DFT results

Task: estimate the PET-OMat-S (machine-learned potential) result for rhombohedral Si2CGe in No. 160 (+1.5% (0001) biaxial strain).
Answer: energy relative to the unstrained cell 4.539 meV/atom and mean in-plane stress, positive in tension 2.983 GPa

Task: estimate the DFT-r2SCAN result for rock-salt ScN in Fm-3m (+2.25% shear strain between [110] and [001]).
Answer: energy relative to the unstrained cell 3.228 meV/atom and shear stress 4.012 GPa

Q: What does MACE-MPA-0 (machine-learned potential) give for orthorhombic Nb2TaCN2 in No. 44 (+1.5% (001) biaxial strain)?
A: The energy relative to the unstrained cell is 6.190 meV/atom and the mean in-plane stress, positive in tension is 5.704 GPa.

Q: What does PBE+D3(BJ) give for trigonal ordered In0.75Ga0.25Se0.5S0.5 in No. 156 ((0001) plane strained biaxially by +3%, remaining dimensions unchanged)?
A: The energy relative to the unstrained cell is 12.13 meV/atom and the mean in-plane stress, positive in tension is 2.510 GPa.

Task: estimate the PET-OMat-S+D3(BJ) (machine-learned potential) result for a sheet of ordered MoSe0.5S1.5 (under an in-plane biaxial strain of -0.8%).
Answer: energy relative to the unstrained cell 1.569 meV/atom and mean in-plane stress, positive in tension -1.069 N/m

Q: What does PBE+D3(BJ) give for a sheet of BSb (under an in-plane biaxial strain of +1.2%)?
A: The energy relative to the unstrained cell is 6.726 meV/atom and the mean in-plane stress, positive in tension is 1.457 N/m.

Task: estimate the SevenNet-l3i5 (machine-learned potential) result for Sc7Cl10 in C2/m (-0.5% biaxial strain in the (001) plane).
Answer: energy relative to the unstrained cell 0.174 meV/atom and mean in-plane stress, positive in tension -0.210 GPa

Task: estimate the PBE+D3(BJ) result for face-centered tetragonal In (+1.2% (001) biaxial strain) (remark: doubtful).
Answer: energy relative to the unstrained cell 1.018 meV/atom

Q: What does PET-OMat-S (machine-learned potential) give for Hf2ZrTi2N5 in I4/mmm (-0.75% biaxial strain in the (001) plane)?
A: The energy relative to the unstrained cell is 2.274 meV/atom and the mean in-plane stress, positive in tension is -4.479 GPa.

Task: estimate the SevenNet-l3i5+D3(BJ) (machine-learned potential) result for InGaPSb in Pmm2 (+1.2% biaxial strain in the (100) plane).
Answer: energy relative to the unstrained cell 2.201 meV/atom and mean in-plane stress, positive in tension 1.079 GPa

Task: estimate the SevenNet-l3i5 (machine-learned potential) result for TiNbO4 in Pmn21 (+1.2% biaxial strain in the (100) plane).
Answer: energy relative to the unstrained cell 3.162 meV/atom and mean in-plane stress, positive in tension 3.652 GPa

Q: What does PET-OMAD-S (machine-learned potential) give for rhombohedral ordered In0.5Ga0.5Sb0.75P0.25 in No. 160 (+4.5% axial strain along [11-20] at fixed cross-section)?
A: The energy relative to the unstrained cell is 14.51 meV/atom and the uniaxial stress, positive in tension is 3.402 GPa.

Task: estimate the EAM (force field) result for C15 W2Zr (-3.6% (001) biaxial strain).
Answer: energy relative to the unstrained cell 59.24 meV/atom and mean in-plane stress, positive in tension -14.84 GPa

Q: What does PET-OMat-S (machine-learned potential) give for a sheet of SnO (uniaxially strained by +3% along a shortest lattice vector, transverse dimensions unchanged)?
A: The energy relative to the unstrained cell is 3.716 meV/atom and the uniaxial stress, positive in tension is 1.067 N/m.

Q: What does PET-OMAD-S (machine-learned potential) give for CsCl in Pm-3m (-4.5% biaxial strain in the (110) plane)?
A: The energy relative to the unstrained cell is 18.57 meV/atom and the mean in-plane stress, positive in tension is -2.247 GPa.

Q: What does DFT-PBE give for orthorhombic ordered Mg0.75Hg0.25O in No. 65 (-0.75% (100) biaxial strain)?
A: The energy relative to the unstrained cell is 1.038 meV/atom and the mean in-plane stress, positive in tension is -1.885 GPa.